With r²SCAN, we obtain for LiCuMg2Te3 (Cmcm) a density of 3.98 g/cm3, a decomposition energy (negative if stable) of 76 meV/atom and an atomisation energy per atom of 3.05 eV/atom.

Calculations on MoOsB$_4$ (No. 51) with r²SCAN yield a density of 9.95 g/cm3, a decomposition energy (negative if stable) of -40 meV/atom, an atomisation energy per atom of 6.80 eV/atom and a density of states at the Fermi energy of 0.17 per eV per atom.

Calculations on Ga9As8N (P1) with r²SCAN yield a density of 5.41 g/cm3, a decomposition energy (negative if stable) of 85 meV/atom and an atomisation energy per atom of 3.35 eV/atom.

Calculations on Heusler Co$_2$FeGa with r²SCAN yield a density of 8.86 g/cm3, a decomposition energy (negative if stable) of -14 meV/atom, an atomisation energy per atom of 4.49 eV/atom and a density of states at the Fermi energy of 0.34 per eV per atom.

With r²SCAN, we obtain for CaMg$_2$PN (No. 74) a density of 2.66 g/cm3 and an atomisation energy per atom of 3.74 eV/atom.

Calculations on spinel MgRh2O4 (Fd-3m) with r²SCAN yield a density of 6.26 g/cm3, a decomposition energy (negative if stable) of -7 meV/atom and an atomisation energy per atom of 4.91 eV/atom.

Calculations on Cd11Zn12BeO24 (R3) with B3LYP yield a density of 5.92 g/cm3 and a decomposition energy (negative if stable) of 58 meV/atom.

With r²SCAN+rVV10, we obtain for Cd$_{27}$Te$_{19}$Se$_8$ (No. 216) a density of 5.71 g/cm3, a decomposition energy (negative if stable) of 58 meV/atom and an atomisation energy per atom of 2.47 eV/atom.

Calculations on Si$_{12}$C$_{11}$ (No. 21) with r²SCAN yield a density of 3.14 g/cm3, a decomposition energy (negative if stable) of 38 meV/atom and an atomisation energy per atom of 6.33 eV/atom.

Calculations on Mn5CuSb3 (P4/nmm) with r²SCAN yield a density of 7.00 g/cm3, a decomposition energy (negative if stable) of 64 meV/atom, an atomisation energy per atom of 3.21 eV/atom and a density of states at the Fermi energy of 0.50 per eV per atom.

Calculations on Sc$_5$Ir$_3$ (No. 130) with r²SCAN yield a density of 8.62 g/cm3, a decomposition energy (negative if stable) of 16 meV/atom, an atomisation energy per atom of 6.09 eV/atom and a density of states at the Fermi energy of 0.77 per eV per atom.

With r²SCAN+rVV10, we obtain for RbHfON (No. 61) a density of 6.19 g/cm3, a decomposition energy (negative if stable) of 176 meV/atom and an atomisation energy per atom of 5.85 eV/atom.

With r²SCAN+rVV10, we obtain for IrPO$_4$ (No. 63) a density of 7.38 g/cm3, a decomposition energy (negative if stable) of 64 meV/atom and an atomisation energy per atom of 5.36 eV/atom.

With rev-vdW-DF2, we obtain for WBSe$_3$ (No. 164) a density of 7.61 g/cm3 and a decomposition energy (negative if stable) of 6 meV/atom.

With r²SCAN, we obtain for Lu$_3$YO$_6$ (No. 146) a density of 8.53 g/cm3, a decomposition energy (negative if stable) of 46 meV/atom and an atomisation energy per atom of 7.23 eV/atom.

With r²SCAN+U, we obtain for Ni8HfNb15O48 (P1) a density of 5.80 g/cm3 and a decomposition energy (negative if stable) of 15 meV/atom.

Calculations on PtGe$_2$O$_6$ (No. 14) with r²SCAN yield a density of 8.18 g/cm3, a decomposition energy (negative if stable) of -1 meV/atom and an atomisation energy per atom of 4.81 eV/atom.

With r²SCAN+rVV10, we obtain for Ra$_5$PS$_3$ (No. 11) a density of 5.74 g/cm3 and an atomisation energy per atom of 4.13 eV/atom.

With r²SCAN+rVV10, we obtain for ZnIn2(P2S6)2 (P2) a density of 3.22 g/cm3, a decomposition energy (negative if stable) of 1 meV/atom and an atomisation energy per atom of 3.56 eV/atom.

With r²SCAN, we obtain for Lu$_2$NiGe$_6$ (No. 12) a density of 8.55 g/cm3, a decomposition energy (negative if stable) of -24 meV/atom, an atomisation energy per atom of 4.57 eV/atom and a density of states at the Fermi energy of 0.22 per eV per atom.

Calculations on GaAl$_2$Se$_3$ (No. 162) with r²SCAN+rVV10 yield a density of 4.00 g/cm3, a decomposition energy (negative if stable) of 68 meV/atom and an atomisation energy per atom of 3.87 eV/atom.

With GGA-PBEsol, we obtain for LaMo6Se6S2 (R-3) a density of 7.02 g/cm3 and a density of states at the Fermi energy of 0.45 per eV per atom.

With r²SCAN, we obtain for Ta$_2$NbAl$_3$B$_{12}$ (No. 191) a density of 6.94 g/cm3, a decomposition energy (negative if stable) of 39 meV/atom and a density of states at the Fermi energy of 0.12 per eV per atom.

With r²SCAN, we obtain for RuPt (No. 166) a density of 17.02 g/cm3, a decomposition energy (negative if stable) of 26 meV/atom and a density of states at the Fermi energy of 0.86 per eV per atom.

With r²SCAN, we obtain for K3GaSiO5 (Pna21) a density of 3.08 g/cm3, a decomposition energy (negative if stable) of 24 meV/atom and an atomisation energy per atom of 4.74 eV/atom.

With r²SCAN+rVV10, we obtain for Cs$_2$RbMg$_2$Cl$_7$ (No. 139) a density of 3.20 g/cm3, a decomposition energy (negative if stable) of 9 meV/atom and an atomisation energy per atom of 3.60 eV/atom.

Calculations on CaZnMoO$_5$ (No. 12) with r²SCAN yield a density of 3.47 g/cm3 and an atomisation energy per atom of 5.26 eV/atom.

With DFT-LDA, we obtain for Sr$_2$Pt$_5$B$_2$ (No. 123) a density of 12.73 g/cm3, a decomposition energy (negative if stable) of 199 meV/atom and a density of states at the Fermi energy of 0.32 per eV per atom.

Calculations on Fe$_4$BeSbAs (No. 127) with r²SCAN yield a density of 7.52 g/cm3, a decomposition energy (negative if stable) of 54 meV/atom, an atomisation energy per atom of 4.01 eV/atom and a density of states at the Fermi energy of 0.54 per eV per atom.

Calculations on BiW$_2$S$_4$Cl$_3$ (No. 149) with r²SCAN yield a density of 5.51 g/cm3 and an atomisation energy per atom of 4.37 eV/atom.

Calculations on LiCuO$_2$ (No. 11) with r²SCAN+U+rVV10 yield a density of 4.54 g/cm3 and a decomposition energy (negative if stable) of 40 meV/atom.

With r²SCAN, we obtain for Sc$_2$HfTaRu$_4$ (No. 166) a density of 10.94 g/cm3, a decomposition energy (negative if stable) of -5 meV/atom, an atomisation energy per atom of 6.68 eV/atom and a density of states at the Fermi energy of 0.26 per eV per atom.